First-principles data

Task: estimate the PBEsol result for an atomically thin sheet of WMoS3Se (-2% in-plane uniaxial strain perpendicular to the shortest lattice vector) (remark: without LO-TO splitting).
Answer: highest zone-center phonon 447 cm⁻¹